First-principles data

We ran hybrid DFT (HSE06) on CrAsO4 (space group I41md) and found that its computed VBM–CBM gap is 2.3 eV.
We ran r2SCAN+rVV10 on Hg4Cd5Se4S5 (space group C222) and found that its bulk modulus K is 58 GPa.
We ran DFT (r2SCAN) on Cu2Au3 (space group P4_132) and found that its bulk modulus K is 156 GPa.
We ran r2SCAN+rVV10 on HgCdBe3Se5 (space group Cc) and found that its magnetic moment is 0.0 μB per atom.
We ran r2SCANh on K6Cu3MnTa2Se4S8 (space group Fddd) and found that its computed VBM–CBM gap is 1.2 eV.
We ran DFT (r2SCAN) on Lu2W3O12(01-12) (space group R-3c) and found that its ionization potential is 8.4 eV.
When the (110) surface of Nb15MoCo16Sn16 (space group I-43m) (no spin) is calculated with DFT (r2SCAN), the γ_surf is 2.2 J m-2.
We ran DFT (r2SCAN) on YTh2C6 (space group C2/c) and found that its crystal density is 7.58 g/cc, its energy above the lowest-energy combination of other phases is 34 meV/atom, its E_coh is 7.22 eV per atom and its total DOS at the Fermi energy is 0.30 per eV per atom.
We ran DFT (r2SCAN) on Sc2FeCo3 (space group R-3m) and found that its crystal density is 6.42 g/cc, its energy above the lowest-energy combination of other phases is -7 meV/atom, its E_coh is 4.76 eV per atom and its total DOS at the Fermi energy is 0.64 per eV per atom.
When Li2W5S12 (space group P2) is calculated with r2SCAN+rVV10, the volume is 22 A^3/atom.
We ran DFT (r2SCAN) on Cu6SbAs (space group I213) and found that its modulus of rigidity is 29 GPa and its tensile modulus is 80 GPa.
When Hf3TaWSi3N(10-12) (space group P-6c2) is calculated with DFT (r2SCAN), the γ_surf is 2.4 J m-2.
When BaCaTe2 (space group Fd-3m) is calculated with the study of doping limits (r2SCAN+rVV10, against HSE06's band edges), the CBM energy minus n-type Fermi-level pinning energy is -1.37 eV and the p-type dopability limit above the valence band edge is -0.46 eV.
We ran r2SCAN+rVV10 on ScNiAl2 (space group Cmcm) and found that its magnetic moment is 0.0 μB per atom.
We ran DFT (r2SCAN) on Zr4TiC5 (space group C2/m) and found that its enthalpy of formation is -1.0 eV per atom.
We ran DFT (r2SCAN) on Lu2Hf2O7(132) (space group C2/m) and found that its γ_surf is 1.3 J m-2.